{"compound": "Al2CuRh", "space_group": "P4/mmm, tetragonal", "method": "optPBE-vdW", "heat of formation [eV per atom]": -0.62}
{"compound": "ScMo5", "space_group": "P4/mmm", "method": "HISS+SOC", "calculated energy gap [eV]": 0.00}
{"compound": "GeO4Sn", "space_group": "P21/c, monoclinic", "method": "r2SCAN+D3(BJ)-ATM", "calculated smallest direct gap [eV]": 1.976}
{"compound": "FeMoV2", "space_group": "Fm-3m, cubic", "method": "r2SCAN meta-GGA", "lowest q = 0 optical phonon frequency ν_opt (minus sign if imaginary) [cm⁻¹]": 231.8}
{"compound": "Al2As5Ga2In", "space_group": "Imm2, orthorhombic", "method": "DFT (PBEsol)", "conduction-band effective mass [m₀]": 0.05}
{"compound": "CdAlB4", "space_group": "Immm", "method": "r2SCAN meta-GGA", "heat of formation [eV per atom]": 0.32}
{"compound": "AuGe4Ni4PdRh2", "space_group": "I4mm, tetragonal", "method": "DFT (PBEsol)", "electronic DOS in a window of about ±0.4 eV centered on the Fermi energy [states/eV per atom]": 0.311}
{"compound": "BeMgSe2Te4Zn4", "space_group": "Cm, monoclinic", "method": "r2SCAN meta-GGA", "volume [Å^3/atom]": 26.1}
{"compound": "LiO8", "space_group": "Cm, monoclinic", "method": "r2SCAN meta-GGA", "volume [Å^3/atom]": 10.3}
{"compound": "Cs3ReO4", "space_group": "I-42m", "method": "HSE06 hybrid DFT", "calculated smallest direct gap [eV]": 3.333}
{"compound": "TaFe2Rh", "space_group": "I4/mmm", "method": "DFT (PBEsol)", "net magnetic moment μ [μ_B/atom]": 1.06}
{"compound": "Ag2CdTe4V", "space_group": "I-42m, tetragonal", "method": "DFT-LDA", "net magnetic moment μ [μ_B/atom]": 0.13}
{"compound": "Ni2Sn", "space_group": "Pmmn, orthorhombic", "method": "r2SCAN meta-GGA", "heat of formation [eV per atom]": 0.00}
{"compound": "B3W2", "space_group": "Imm2, orthorhombic", "method": "AM05", "electronic DOS in a window of about ±0.2 eV centered on the Fermi energy [states/eV per atom]": 0.260}
{"compound": "N2SeTeZr4", "space_group": "P-6m2, hexagonal", "method": "WC", "electronic DOS in a window of about ±0.2 eV centered on the Fermi energy [states/eV per atom]": 0.402}
{"compound": "L10 MnNi", "space_group": "P4/mmm", "method": "PBEsol+DMFT", "largest lasting magnetic moment of any d shell in the paramagnetic regime [μB]": 3.428, "maximum equal-time d-shell moment [μB]": 3.606}
{"compound": "MgNbGa2", "space_group": "P4/mmm", "system": "on the lattice of MgZrGa2", "method": "DFT (PBEsol)", "remark": "without LO-TO splitting", "highest-frequency Γ mode without LO–TO splitting [cm⁻¹]": 282}
{"compound": "V2W", "space_group": "C2/m, monoclinic", "method": "HSE06 hybrid DFT", "heat of formation [eV per atom]": -0.06}
{"compound": "Al2LaLuO6", "space_group": "P3m1, trigonal", "method": "HSE06 hybrid DFT", "calculated smallest direct gap [eV]": 4.369}
{"compound": "germanium carbide", "space_group": "P-6m2, hexagonal", "system": "(0001)-plane biaxial strain: -3%, cell clamped out of plane", "method": "GLLB-SC", "calculated energy gap [eV]": 0.73}
{"compound": "C2Nb2Ta", "space_group": "Immm, orthorhombic", "system": "lattice parameters set to ZrNb2C2 values", "method": "SOGGA", "electronic DOS in a window of about ±0.2 eV centered on the Fermi energy [states/eV per atom]": 0.454}
{"compound": "Ba3C4MgN8", "space_group": "R-3m, rhombohedral", "method": "N12-SX", "remark": "doubtful: it includes the strain energy of another functional's geometry", "mixing energy relative to MgCN2 and BaCN2 in the R-3m structure [meV/atom]": 85.21}
{"compound": "RbYSeTe", "space_group": "R3m", "method": "DD-RSH-CAM", "calculated smallest direct gap [eV]": 3.381}
{"compound": "Al2LaSi2", "space_group": "P-3m1, trigonal", "system": "biaxially strained by +1% in the (0001) plane", "method": "r2SCAN meta-GGA", "lowest q = 0 optical phonon frequency ν_opt (minus sign if imaginary) [cm⁻¹]": 133.1}
{"compound": "barium gallate", "space_group": "P6322, hexagonal", "method": "DFT (PBEsol)", "remark": "doubtful", "reciprocal of the direction-averaged inverse hole effective mass [m₀]": 0.929}
{"compound": "HfN4NbZr2", "space_group": "Pmm2, orthorhombic", "method": "RPA@r2SCAN", "heat of formation [eV per atom]": -1.61}
{"compound": "CuScSe3Zn", "space_group": "Cm, monoclinic", "method": "r2SCAN meta-GGA", "remark": "doubtful", "conduction-band effective mass [m₀]": 0.89}
{"compound": "Hf2TaV3C4", "space_group": "C2", "method": "DFT-LDA", "remark": "doubtful: it includes the strain energy of another functional's geometry", "mixing energy relative to HfV2C2 and HfTa2C2 in the Immm structure [meV/atom]": 22.00}
{"compound": "HfSeTe", "space_group": "P3m1, trigonal", "system": "at 1.5 GPa", "method": "BEEF-vdW", "electronic DOS in a window of about ±0.2 eV centered on the Fermi energy [states/eV per atom]": 0.234}
{"compound": "Cd4SSeTe2", "space_group": "R3m, rhombohedral", "system": "biaxially strained by +1% in the (0001) plane", "method": "r2SCAN meta-GGA", "elastic strain energy [meV/atom]": 1.501, "average in-plane normal stress (+ tensile, − compressive) [GPa]": 0.769}
{"compound": "Hf2NbO8Sc", "space_group": "I-4, tetragonal", "method": "DFT (PBEsol)", "heat of formation [eV per atom]": -3.32}
{"compound": "Cd2Hg2Se5Zn", "space_group": "Imm2, orthorhombic", "method": "HSE06 hybrid DFT", "calculated smallest direct gap [eV]": 0.769}